- SnGe5Si2 (P3m1), neutral Ge vacancy (site 2 of 5), 32-atom cell: DFT (PBE) mean outward shift of the defect site's first shell of neighbours 0.471 Å, largest shift of a host atom 0.813 Å
- In3Ga2AlN6 (P3m1), neutral N vacancy (next to 4 In), 36-atom cell: DFT (PBEsol) mean outward shift of the defect site's first shell of neighbours -0.101 Å, largest shift of a host atom 0.158 Å